crystal & space group & method & volume per atom [Å3/atom] \\
\hline
Cu₂HgO₄ & I4₁/a & r2SCAN meta-GGA & 11.1 \\